Calculated properties

Calculations on an O atom (bonded to 1 In and 3 Zn; 2.93 Å from the defect) at an O vacancy holding one H (charge -1; as H on metal; the missing O was bonded to 1 In and 2 Zn; nearest metals Zn at 1.8 Å, In at 2.4 Å, Zn at 2.4 Å, In at 3.4 Å and Zn at 3.7 Å) in amorphous In-Zn oxide (In:Zn = 1:1) with LAK on r2SCAN geometries (remark: such values missed their lab check; a learned potential made the glass; it may ionize in a larger cell; metals trap two of the electrons, and in HSE06 such forms are almost never as stable as charge +1) yield a quadrupole coupling C_Q of ¹⁷O of -1.71 MHz.
With binary-encounter-Bethe (BEB) theory on Hartree-Fock orbitals with an ωB97M-V threshold, we obtain for gaseous BCl2(Me-amd) (name: dichloro(N,N'-dimethylacetamidinato)borane) (remark: this method missed its lab check) a peak total electron-impact ionization cross section of 21.3 Å².